Simulation summary

compound	case	theory	remark	rise of the departing fragment (at 20.04 fs) [Å]	rise of the departing fragment (at 41.04 fs) [Å]	rise of the departing fragment (at 69.59 fs) [Å]	rise of the departing fragment (at 119.34 fs) [Å]	rise of the departing fragment (at 179.34 fs) [Å]	rise of the departing fragment (at 248.34 fs) [Å]
amorphous HfO2 slab, bare before O was replaced by 2 F at 7.5 per nm²	recoil ejection of HfF from the surface, HfF launched outward along the surface normal with 8.571 eV, all its atoms at one velocity, 6 Hf-F surface bonds, Hf 1.82 Å below the highest atom, 1.19 nm² cell at 0 K, single run, the outgoing fragment being the kicked atoms with any ligands still hanging on, minus any that broke away	r2SCAN molecular dynamics	may be off, as the trajectory didn't conserve energy well; a learned potential made the glass	0.56	1.05	1.51	2.02	2.52	3.01